DFT results

DyTl<sub>3</sub> (Pm-3m, no. 221) by r2SCAN -> ΔH<sub>f</sub> -0.30 eV atom⁻¹; vs experimental value: formation enthalpy = -32.6 kcal/mol, or -0.3534 eV/atom (AuCu3 type, 298 K, DTA)